FeN2 (Pnnm, no. 58), constrained to the RuN2 lattice | LDA | density of states N(E) averaged over approximately EF ± 0.2 eV: 1.053 states/eV per atom | spin polarisation near the Fermi level: -59.37 % | maximum spin magnetic moment on a single atom: 0.512 μB
Pb2Nb2O7 (C2/m, no. 12) | PBEsol (remark: without LO-TO splitting) | highest optical phonon frequency at Γ: 828 cm^-1